Crystal  System  Method  Remark  Reactive adsorption energy from the gas (negative if exothermic) [eV]
SiH2Cl2 adsorbed on bare Si(100), with buckled dimers (p(2×2))  coverage 0.85 per nm², reacted: split into SiH2Cl (on Si) and Cl (on Si), 1 Si-Cl bond opened  ωB97M-V//r2SCAN+rVV10  the same calculation in r2SCAN+rVV10 missed its lab check; other products may be lower  -2.51